formula  case  theory  remark  ΔE_ads of the pre-reaction complex (negative when bound) [eV]
OH-terminated α-cristobalite SiO2(101) with 4.9 OH nm⁻² as single silanols  reaction O-SiH2(NHtBu)* + NH2 → O-SiH(NHtBu)* + NH3 (hydrogen abstraction by a radical; following O-H* + SiH2(NHtBu)2 → O-SiH2(NHtBu)* + tBuNH2; the grafted Si is bonded to one O of the surface), in-plane supercell area of 1.63 nm²  HSE06-D3(BJ)//r²SCAN+rVV10 with a ωB97M-V cluster correction  not checked against measurements; no other adsorption site was searched  -0.50